Simulation summary

[hybrid DFT (HSE06)] C₁₉H₁₄N₄OS in P1̄, No. 2: calculated direct gap E_g^dir = 2.89 eV, calculated band gap including spin-orbit coupling = 2.89 eV
[hybrid DFT (HSE06)] K3Ag2HP4O14 in P-1: calculated direct gap E_g^dir = 2.48 eV
[hybrid DFT (HSE06)] C₁₄H₁₂O₃ in P1̄, No. 2: calculated direct gap E_g^dir = 4.04 eV, calculated band gap including spin-orbit coupling = 4.04 eV
[hybrid DFT (HSE06)] Mn₂AgRb₃Br₈ in P3̄m1, No. 164: calculated direct gap E_g^dir = 3.71 eV